AlBaGeH (P3m1), -0.8% uniaxial deformation along [0001] | DFT (PBEsol) | polycrystalline transverse sound velocity: 2.907 km/s | θ<sub>D</sub> from elastic constants: 348.2 K
ZnTe, under biaxial strain of +1% in the (111) plane | DFT (PBEsol) | polycrystalline transverse sound velocity: 2.059 km/s | θ<sub>D</sub> from elastic constants: 224.4 K [measured: unstrained ZnTe (cubic, F-43m): Debye temperature = 225 K (single crystal)]
Cu3In2GaO6 (C2/m) | PET-OMAD-S (machine-learned potential) | polycrystalline transverse sound velocity: 2.669 km/s | θ<sub>D</sub> from elastic constants: 383.4 K
GaAlHgS<sub>4</sub> (I-4) | DFT-LDA | polycrystalline transverse sound velocity: 2.265 km/s | θ<sub>D</sub> from elastic constants: 270.8 K
Al<sub>2</sub>GaSb<sub>2</sub>As (I-4m2) | DFT (PBEsol) | polycrystalline transverse sound velocity: 2.670 km/s | θ<sub>D</sub> from elastic constants: 295.2 K
ScAlN2 (P4/nmm), +0.8% biaxial strain in the (001) plane | DFT (PBEsol) | polycrystalline transverse sound velocity: 6.334 km/s | θ<sub>D</sub> from elastic constants: 965.8 K
K<sub>8</sub>Te<sub>3</sub>Se (Pm-3m) | PBEsol+D3(BJ) | polycrystalline transverse sound velocity: 1.693 km/s | θ<sub>D</sub> from elastic constants: 166.2 K
AlB<sub>2</sub>N<sub>3</sub> (I-4m2), under biaxial strain of -1.6% in the (001) plane | DFT (PBEsol) | polycrystalline transverse sound velocity: 7.963 km/s | θ<sub>D</sub> from elastic constants: 1364 K
KRbH<sub>2</sub> (P4/mmm) | PET-OMAD-S (machine-learned potential) | polycrystalline transverse sound velocity: 2.128 km/s | θ<sub>D</sub> from elastic constants: 242.4 K
BaAlSiH (P3m1), -1.6% uniaxial strain along [0001] | DFT (PBEsol) | polycrystalline transverse sound velocity: 3.266 km/s | θ<sub>D</sub> from elastic constants: 394.3 K
PbAg<sub>3</sub> (Pm-3m) | DFT (PBEsol) | polycrystalline transverse sound velocity: 1.320 km/s | θ<sub>D</sub> from elastic constants: 165.9 K
dolomite-type CdMgC<sub>2</sub>O<sub>6</sub> | DFT (PBEsol) | polycrystalline transverse sound velocity: 3.453 km/s | θ<sub>D</sub> from elastic constants: 528.0 K
Cu<sub>2</sub>ScY (Fm-3m) | DFT (PBE) | polycrystalline transverse sound velocity: 2.353 km/s | θ<sub>D</sub> from elastic constants: 293.4 K
Cd<sub>4</sub>Te<sub>3</sub>Se (P-43m) | DFT (PBEsol) | polycrystalline transverse sound velocity: 1.573 km/s | θ<sub>D</sub> from elastic constants: 164.8 K
Mg4Ag4BiSb3 (P-43m) | PET-OMAD-S (machine-learned potential) | polycrystalline transverse sound velocity: 1.514 km/s | θ<sub>D</sub> from elastic constants: 179.1 K
HgZnTe<sub>2</sub> (P-4m2) | DFT (PBEsol) | polycrystalline transverse sound velocity: 1.612 km/s | θ<sub>D</sub> from elastic constants: 171.0 K
Cd<sub>4</sub>SeS<sub>3</sub> (Cm) | PET-OMAD-S (machine-learned potential) | polycrystalline transverse sound velocity: 1.780 km/s | θ<sub>D</sub> from elastic constants: 202.9 K
Sc2GaN3 (I4/mmm), -4.5% uniaxial strain along [001] | DFT (PBEsol) | polycrystalline transverse sound velocity: 5.258 km/s | θ<sub>D</sub> from elastic constants: 792.0 K
InGaN2 (R-3m), +1% uniaxial strain along [0001] | DFT (PBEsol) | polycrystalline transverse sound velocity: 3.408 km/s | θ<sub>D</sub> from elastic constants: 509.2 K
RbCsBr<sub>2</sub> (P4/mmm) | DFT (PBEsol) | polycrystalline transverse sound velocity: 1.307 km/s | θ<sub>D</sub> from elastic constants: 123.5 K
WSn<sub>3</sub>O<sub>8</sub> (Immm) | DFT (PBEsol) | polycrystalline transverse sound velocity: 3.279 km/s | θ<sub>D</sub> from elastic constants: 471.4 K
Cd<sub>3</sub>CaO<sub>4</sub> (Pm-3m) | DFT (PBEsol) | polycrystalline transverse sound velocity: 2.897 km/s | θ<sub>D</sub> from elastic constants: 408.9 K
SrBaTe<sub>2</sub> (P4/mmm) | PET-OMAD-S (machine-learned potential) | polycrystalline transverse sound velocity: 1.876 km/s | θ<sub>D</sub> from elastic constants: 182.7 K
InI (Cmcm) | DFT (PBEsol) | polycrystalline transverse sound velocity: 1.384 km/s | θ<sub>D</sub> from elastic constants: 140.8 K